First-principles data

Crystal & Space group & System & Functional & Remark & Result \\
\hline
monoclinic hafnium dioxide & - & Sn-on-Hf substitution complexed with a H interstitial, μ_tot(q = 0) = 1 μB, μ_tot(q = -1) = 0 μB, q = -1 in a metastable atomic configuration & HSE06 & one charge is never the lowest (negative U) & ε(0/-) − E_v 4.04 eV; E_c − ε(0/-) 1.68 eV \\
α-quartz silicon dioxide & - & Hf-on-Si substitution complexed with a N-on-O substitution, charge +1, spin 1, about C1 symmetry, nucleus: Hf with 5 O at 1.88 to 2.86 Å and 1 N at 2.33 Å, part of the defect, 2.33 Å from the atom with the most spin & PBEsol on HSE06 geometries & the isotropic part lacks core polarization & isotropic hyperfine coupling constant of ¹⁷⁷Hf -21.7 MHz; axial part (A∥ − A_iso)/2 of the ¹⁷⁷Hf hyperfine tensor -0.38 MHz \\
F adatom on Rh(111) & - & - & transition-state theory on PBEsol & the same calculation in r2SCAN+rVV10 missed its lab check on barriers & jump rate per path along the easiest diffusion direction at 25 °C 1.8e+10 s⁻¹; jump rate per path along the easiest diffusion direction at 100 °C 6e+10 s⁻¹; jump rate per path along the easiest diffusion direction at 250 °C 2.4e+11 s⁻¹ \\
m-zirconium oxide & - & Al-on-Zr substitution complexed with a Si-on-Zr substitution, charge 0, spin 1/2, about C1 symmetry, nucleus: O with 1 Si at 1.66 Å and 2 Zr at 2.21 to 2.78 Å, 2.12 Å from the atom with the most spin & PBEsol on HSE06 geometries & a lower, rearranged state exists & a_iso(¹⁷O) -52.6 MHz; ¹⁷O dipolar hyperfine coupling T (A∥ = a_iso + 2T) -58.9 MHz; ¹⁷O quadrupolar coupling constant C_Q 5.31 MHz; site spin magnetisation (Voronoi-cell integration) 0.369 electrons \\
clean Ta(110) & - & C atom (in C2H5Ga; bonded to 3 H and C) of reacted GaEt3 (split into C2H5Ga (on Ta), C2H5 (on Ta), C2H4 (on Ta) and H (on Ta)), at a coverage of 0.81/nm² & r²SCAN on r²SCAN+rVV10 geometries & other products may be lower & Bader effective charge of carbon in the ground state 0.01 e \\
Ni substituting for Al at the Σ9 (221)[1-10] symmetric tilt grain boundary in CsCl-type RuAl & - & 1 solute atom per 0.80 nm² & PBEsol & not checked against measurements & impurity segregation energy at the most favourable site with respect to a substitutional lattice site in bulk RuAl (negative = exothermic) -0.27 eV \\
aqueous-phase Si–O bond breaking by HF2⁻ in the Si(OH)3-OC(O)CH3 cluster modelling deposited SiO2 & - & with 3 extra explicit water molecules and 1 M etchant, via an associative route & B3LYP-D4/C-PCM & this method missed its lab check & Gibbs free energy rise ΔG (25 °C, between the two barrier-defining points of ωB97M-V) 35.1 kJ/mol \\
surface step Co(acac)2* + O* → Co(acac)* + CH3C(O)2CHC(CH3)O* on the cobalt (0001) surface & - & acac: acetylacetonate & RPBE//rev-vdW-DF2 & only an estimate, as no saddle converged & E_TS − E_IS, with the reactants adsorbed separately as the initial state 2.55 eV \\
non-crystalline Ga-Zn oxide of metal composition Ga:Zn = 1:2 & - & O atom (bonded to 1 Ga and 2 Zn; 2.93 Å from the defect) at an O vacancy with one H 3.9 Å away (charge -1; as H on metal; the missing O was bonded to 4 Zn; the metals nearest to the vacant site are Zn at 1.6 Å, Zn at 1.8 Å, Zn at 1.9 Å, Zn at 2.1 Å and Zn at 2.9 Å) & r2SCAN & not checked against measurements; a learned potential made the glass; it may ionize in a larger cell; metals trap two of the electrons, and in HSE06 such forms are almost never as stable as charge +1; without the cell's charged background, about 0.2 eV higher per unit of positive charge; with the core hole its sign may differ & initial-state O 1s binding energy relative to the average for oxygen in the defect-free film -0.64 eV; initial-state O 1s core-level shift (CLS) from the same atom's binding energy in the pristine structure -0.23 eV \\
otherwise H-saturated 3C-SiC(001)-2×1 & - & band of the bend of SiH bonded to two C and Si (the lower in wavenumber of 2 such; one mode per cell) beside the reacting site before the step C2H2(g) → C2H2* (at the two atoms of one dimer (bare Si and bare Si)), in-plane cell area of 1.5 nm² & rev-vdW-DF2 & not checked against measurements; less sure, as it couples to atoms that were held & absolute IR intensity A per cell (E-field perpendicular to the surface) 0.4 km/mol \\
beryllium- and hafnium-codoped wurtzite GaN, with 12.5% and 12.5% of cation sites occupied, respectively & - & cell relaxed to zero stress, single Ga36Be6Hf6N48 SQS, all units switched together via the layered hexagonal phase & r²SCAN+rVV10 & not checked against measurements & barrier height for polarization switching 327.5 meV per formula unit; E_reversed − E_initial (dopants fixed in place) -1.0 meV per formula unit; P_s = ΔP/2 along the c axis 127.1 μC/cm² \\
a-In–Ga–Zn–O with cation ratio In:Ga:Zn = 2:3:1 & - & Ga atom (neighbours O at 1.85, 1.92, 1.94 and 2.00 Å; H at 1.70 Å; nearest metal Ga at 2.90 Å; 1.7 Å from the defect) at interstitial H (charge -1; as H on metal; nearest metals Ga at 1.7 Å, Zn at 1.8 Å, Ga at 2.7 Å, Ga at 3.1 Å and In at 3.2 Å) & LAK ΔSCF on r²SCAN geometries & not checked against measurements; a learned potential made the glass; usually not the lowest form at this charge; without the cell's charged background, about 0.2 eV higher per unit of positive charge & Ga 2p XPS binding energy shift vs. the mean over Ga atoms in the defect-free film -0.11 eV \\
otherwise uncovered germanium (001) surface with 2×1 periodicity & - & reaction SbH2* → SbH* + H* (decomposition of an adsorbed fragment; the group's H moves to a surface Ge atom that is two bonds from its site, and its Sb atom bonds to a surface Ge atom that is two bonds from its site) at the two atoms of one dimer (Ge-SbH2 and Ge-H), A = 2.56 nm² per surface cell & r²SCAN+rVV10 & - & difference in zero-point energy between products and reactants (products minus reactants) 0.01 eV \\
gas-phase dissociative ionization e⁻ + Y(tBu)Cl2 → Y(tBu)Cl + Cl⁺ + 2 e⁻ & - & - & CCSD(T)//ωB97X-D3(BJ) & not checked against measurements & thermochemical threshold E_th(0 K) 18.30 eV \\
bare (10-10) face of GaN & - & Al atom (bonded to 2 C and Cl, and to N of the surface) of intact adsorbed AlMe2Cl, at a coverage of 1.01/nm² & r²SCAN ΔSCF on r²SCAN+rVV10 geometries & its lab check passed, but had no case like this; its calibration, in a metal, may not carry over; at best metastable, as a reacted form is lower & Al 2p3/2 binding energy (referenced to the vacuum level of the adsorbate-free surface, calibrated to one measured line) 77.92 eV \\
amorphous In-Ga oxide (In:Ga = 1:5) & - & O atom (bonded to 1 In and 2 Ga; 3.60 Å from the defect) at interstitial H (charge -1; as a hydroxyl; nearest metals Ga at 2.6 Å, In at 2.7 Å, Ga at 2.8 Å, Ga at 3.1 Å and Ga at 3.2 Å) & r2SCAN & not checked against measurements; a learned potential made the glass; metals trap two of the electrons, and in HSE06 such forms are almost never as stable as charge +1; includes a lasting rearrangement of the glass; without the cell's charged background, about 0.2 eV higher per unit of positive charge; with the core hole its sign may differ & initial-state O 1s binding energy relative to the average for oxygen in the defect-free film -0.23 eV; initial-state O 1s core-level shift (CLS) from the same atom's binding energy in the pristine structure 0.14 eV \\
clean cation-polar (A) InP(111)-2×2 surface & - & reaction Ga(CH3)3(g) → Ga(CH3)2* + CH3* (dissociative adsorption; Ga(CH3)2 goes to the P atom and CH3 to the In atom) at two bonded surface atoms (bare In and bare P), A = 1.80 nm² per surface cell & transition-state theory on ωB97M-V//r²SCAN+rVV10 & r2SCAN+rVV10 missed its lab check on barriers & common logarithm of the barrier-crossing frequency per free site, in s⁻¹, from the gas at 1 Torr and 400 °C 3.5; common logarithm of the barrier-crossing frequency per free site, in s⁻¹, from the gas at 1 Torr and 550 °C 2.8; common logarithm of the barrier-crossing frequency per free site, in s⁻¹, from the gas at 1 Torr and 700 °C 2.3; base-10 logarithm of the rate constant (s⁻¹) at 400 °C, with the adsorbed state as the initial state 10.2; base-10 logarithm of the rate constant (s⁻¹) at 550 °C, with the adsorbed state as the initial state 10.5; base-10 logarithm of the rate constant (s⁻¹) at 700 °C, with the adsorbed state as the initial state 10.6 \\
HZO & #7 & Ta-on-Hf substitution complexed with an Y-on-Hf substitution, polar orthorhombic phase, Hf and Zr in alternate (001) planes, charge +1, spin 1/2, about C1 symmetry, nucleus: Zr with 7 O at 2.04 to 2.26 Å, 3.13 Å from the atom with the most spin & r²SCAN on HSE06 geometries & a lower, rearranged state exists; the isotropic part is numerically unsure by about 3 MHz; the isotropic part lacks core polarization; in a test radical the isotropic part was over 25% off the all-electron value & ⁹¹Zr Fermi contact term A_iso 4.31 MHz \\
supported Re cluster (5 atoms) on clean TiO2(110) in the rutile structure & - & unreacted with the surface & rev-vdW-DF2 & the same calculation in r2SCAN+rVV10 missed its lab check; depends on the slab's thickness & heaped or upright minus flat-lying energy difference -1.69 eV \\
NiSi & Pnma & C-H pair (C off-centre on a vacant Ni site and interstitial H), MnP type structure, 96-site supercell, 2.71 Å apart, sharing 1 host neighbour, C beside 4 Si and 1 Ni, H beside 3 Ni and 2 Si & PBEsol on rescaled r²SCAN geometries & not checked against measurements; may include binding to the vacancy beside C; the interaction reaches far, so further shells and periodic images may matter & binding energy of the complex (positive if association is favoured) 0.046 eV \\
non-crystalline Ga-Zn oxide of metal composition Ga:Zn = 5:1 & - & O atom (neighbours Ga at 1.83 Å (which has 4 O), Ga at 1.89 Å (5 O), Ga at 1.98 Å (5 O)), defect-free, quenched sample 1, rearranged to a lower-energy structure, broadened by 1 eV, energy axis aligned to the experimental ZnO peak & r²SCAN with a full core hole & not checked against measurements; a learned potential made the glass & O K-edge σ_abs at peak 1 of 3 1.07 Mb; O K-edge XANES peak height (absolute cross section, 2nd of 3 peaks) 1.08 Mb; peak absorption cross section σ_peak at the oxygen K edge (3rd peak out of 3) 0.86 Mb \\
IrO(MeCp) adsorbed on Ir(100) & - & - & RPBE//rev-vdW-DF2 & the same calculation in rev-vdW-DF2 missed its lab check; an adsorbate's ring lies on the surface, and has nearly left its metal & ΔE_form (ref. Ir(s), CH4(g), H2O(g), H2(g)) 7.23 eV \\
Y2Si2O7 with an amorphous structure & - & one He atom & transition-state theory on r²SCAN on r²SCAN+rVV10 geometries & not checked against measurements; a learned potential made the glass; uncertain by an order of magnitude or more; a real film may be far more permeable & log10 of the permeability coefficient in mol/(m·s·Pa) at infinite dilution and 25 °C, median over 5 simulation cells -35.7; log10 of the permeability coefficient in mol/(m·s·Pa) at infinite dilution and 200 °C, median over 5 simulation cells -27.5; log10 of the permeability coefficient in mol/(m·s·Pa) at infinite dilution and 400 °C, median over 5 simulation cells -23.4; log10 of the permeability coefficient in mol/(m·s·Pa) at infinite dilution and 900 °C, median over 5 simulation cells -19.2 \\
the reaction Ru(cod)(CO)3* + O* → Ru(cyclo[CCH2CH2CHCHCH2CH2CH])(CO)3* + OH* on Ru(0001) precovered with 7.5 O per nm² & - & 1.59 nm² cell, cod: 1,5-cyclooctadiene & harmonic transition-state theory on optB88-vdW//rev-vdW-DF2 & the same calculation in rev-vdW-DF2 missed its lab check on clean surfaces' barriers; a ligand is bound by another atom than usual; may be too fast, as any rise to the separated fragments isn't counted & base-10 logarithm of the per-site forward rate constant in s⁻¹ at 200 °C and unit coverages -4.6; base-10 logarithm of the per-site forward rate constant in s⁻¹ at 300 °C and unit coverages -1.5; base-10 logarithm of the per-site forward rate constant in s⁻¹ at 400 °C and unit coverages 0.8 \\
O vacancy near the o-HfO2(100)/a-Al2O3 interface & - & 0.0 Å into the amorphous Al2O3 from interface 1, total charge +1, reaction: H in the O vacancy → the vacancy + H on a nearby anion & r2SCAN & one path at one site in one model; not checked against measurements & E_a (forward) 2.70 eV \\
amorphous SnO2 & - & one H2O molecule & r²SCAN+rVV10 & not checked against measurements; a learned potential made the glass; for the intact gas, which may also react with the glass & median over 5 cells of the minimum solution energy (relative to the free gas, negative if bound) -0.74 eV; ZPE-corrected solution energy at the most stable site (relative to the free gas, negative if bound, median of 5 cells) -0.65 eV \\
AlH3(N(CH3)3) adsorbed on Mo(110) precovered with 2.9 (CH3)3CN per nm² & - & in-plane cell area 1.75 nm² & optB88-vdW//rev-vdW-DF2 & the same calculation in rev-vdW-DF2 missed its lab check on clean surfaces; it may split as it lands; an adsorbed state may be short-lived; the clean surface's cell may differ in width & ΔE_ads relative to the clean surface (positive = weaker adsorption) 0.82 eV \\
initially adsorbate-free Al(110) slab with O added at an areal density of 1.1 nm⁻² & - & recoil ejection of O from the surface, O recoil perpendicular to and away from the surface, outermost site, 3 O–Al surface bonds, cell area 0.90 nm², 0 K & r²SCAN+rVV10 on r²SCAN geometries & the same calculation in r2SCAN missed its lab check on differences between elements' cohesive energies & neutral O removal energy at frozen geometry 7.17 eV \\
beta-Si3N4 & P63/m & C on Si's site next to Hf on Si's site, charge -3, spin 1/2, about C1 symmetry, nucleus: Si with 4 N at 1.69 to 1.75 Å, 4.06 Å from the atom with the most spin & HSE06 & the isotropic part lacks core polarization & weakest principal silicon-29 hyperfine coupling -19.4 MHz; ²⁹Si A-tensor principal component of second-largest magnitude -19.7 MHz; ²⁹Si A-tensor eigenvalue of greatest magnitude -23.5 MHz \\
reaction CHC* → CH* + C* on theta-CuAl2(101) with mixed Al/Cu termination & - & - & rev-vdW-DF2 & not checked against measurements; the surface itself rearranges & reaction energy relative to isolated adsorbed species, without coadsorbate interactions 0.40 eV \\
O vacancy with added NH near the interface of amorphous Al2O3 on amorphous SiO2 & - & at a depth of 1.2 Å in amorphous Al2O3 from interface 1 & HISS & one site in one model; a nearby site is lower; a lower state of another sort isn't counted; includes a wider rearrangement of the stack; a lower structure may be missing; the passivant doesn't stay bonded at the defect; not checked against measurements & binding energy with respect to a gas-phase NH radical, positive when bound, with charge q = +2 before and after 2.07 eV; energy released on attaching a gas-phase NH radical with E_F midway between the VBM and CBM of amorphous Al2O3 4.85 eV \\
amorphous Al2O3 on an amorphous InGaZn4O7 substrate & - & added N atom (bonded to 4 Al at 1.78 to 2.14 Å; 5.3 Å into the amorphous Al2O3 from the interface) at an O vacancy with added N (charge -1; 5.3 Å into the amorphous Al2O3 from the interface) in a stack & HSE06 & one small model of the interface & nitrogen partial atomic charge (IAO scheme, ground state) -1.14 e \\